Formula; System; Functional; Remark; Result
amorphous HfO₂ with 6.7 OH/nm²; "reaction C4H11O3Si* + H* → Si(nBu)(OH)3 at a full inhibitor layer of butyltrihydroxysilane (bound by Si(nBu)(OH)3 + OH* → SiC4H11O3* + H2O; 4.2 per nm²), 1.19 nm² cell"; transition-state theory on HSE06-D3(BJ)//r2SCAN+rVV10; "r2SCAN+rVV10 missed its lab check on layers' densities and losses; one patch of a glass that a learned potential made; the loss may only thin the layer; the reference surface relaxed to a lower form"; "log10 of the net rate per site in s⁻¹, ignoring competing reactions (150 °C) -6.5; log10 of the net rate per site in s⁻¹, ignoring competing reactions (250 °C) -1.2; log10 of the net rate per site in s⁻¹, ignoring competing reactions (350 °C) 2.4; log10 of the net rate per site in s⁻¹, ignoring competing reactions (450 °C) 5.0"
TiN (100), bare; "reaction [C6H5N]H* + InCp → [C6H5N]In* + CpH (InCp = (cyclopentadienyl)indium) at a full inhibitor layer of aniline (bound by aniline → C6H6N* + ½ H2; 4.5 per nm²), less one molecule per cell,, 1.78 nm² cell"; rev-vdW-DF2//r2SCAN+rVV10; "not checked against measurements; its electronic state is in doubt"; activation barrier (from the adsorbed state) 1.50 eV
a-Si₃N₄ with 4.3 NH₂/nm² and 4.3 NH/nm²; "reaction C4H11O3Si* + H2 → Si(nBu)(OH)3 + H* at a full inhibitor layer of butyltrihydroxysilane (bound by Si(nBu)(OH)3 + NH2* → SiC4H11O3* + NH3; 3.4 per nm²), 1.16 nm² cell, gas at 10 Pa"; transition-state theory on optB88-vdW//r2SCAN+rVV10; "r2SCAN+rVV10 missed its lab check on layers' densities and losses; its edge-sharing tetrahedra may be unusually reactive; one patch of a glass that a learned potential made; the slab has a lower form"; "log10 of the net rate per site in s⁻¹, ignoring competing reactions (150 °C) -32.1; log10 of the net rate per site in s⁻¹, ignoring competing reactions (250 °C) -25.5; log10 of the net rate per site in s⁻¹, ignoring competing reactions (350 °C) -21.1; log10 of the net rate per site in s⁻¹, ignoring competing reactions (450 °C) -17.8"
amorphous SiO₂ with 4.1 OH/nm²; "MoCl5 adsorbed on a full inhibitor layer of (dimethylamino)dimethyl(3,3,3-trifluoropropyl)silane (bound by SiMe2(C2H4CF3)(NMe2) + H* → SiC5H10F3* + C2H7N; 2.1 per nm²), 1.45 nm² cell, gas at 10 Pa"; transition-state theory on rev-vdW-DF2//r2SCAN+rVV10; "not checked against measurements; one patch of a glass that a learned potential made; the slab has a lower form; with estimated vibrations"; log10 of the equilibrium fractional coverage by the intact molecule, ignoring reactions (400 °C) -9.8
(2×1) oxygen-covered W(110) surface (½ ML in threefold sites); "reaction Ru(EtCp)2 → C14H17Ru* + H* (by C-H scission, on the surface's metal atoms; Ru(EtCp)2 = bis(ethylcyclopentadienyl)ruthenium) at a full inhibitor layer of butanethiol (bound by BuSH → C4H9S* + ½ H2; 5.3 per nm²), 1.70 nm² cell, gas at 10 Pa"; transition-state theory on r2SCAN+rVV10; "not checked against measurements; from a constrained structure, not a true saddle; the final products' energy is unknown; with estimated vibrations"; "log10 of the net rate per site in s⁻¹, ignoring competing reactions (150 °C) -74.4; log10 of the net rate per site in s⁻¹, ignoring competing reactions (250 °C) -60.3; log10 of the net rate per site in s⁻¹, ignoring competing reactions (350 °C) -50.8"
Cu(111) (clean surface); "reaction Hf(MeCp)2Me2 → Hf(MeCp)2Me* + Me* (Hf(MeCp)2Me2 = dimethylbis(methylcyclopentadienyl)hafnium) at a full inhibitor layer of butanethiol (bound by BuSH → C4H9S* + ½ H2; 6.1 per nm²), 1.48 nm² cell"; optB88-vdW//r2SCAN+rVV10; "not checked against measurements; a product has no bond to the surface, and might desorb; a surface atom is drawn up, over an unknown barrier"; reaction energy (from the separated reactants to the adsorbed products) 1.60 eV
bare Ru(0001); "reaction RuO4 → RuO3* + O* at a full inhibitor layer of butyltrihydroxysilane (bound by Si(nBu)(OH)3 → SiC4H11O3* + ½ H2; 5.1 per nm²), less one molecule per cell,, 1.57 nm² cell"; rev-vdW-DF2//r2SCAN+rVV10; "not checked against measurements; the reference layer relaxed to a lower form"; reaction energy (from the separated reactants to the adsorbed products) -3.35 eV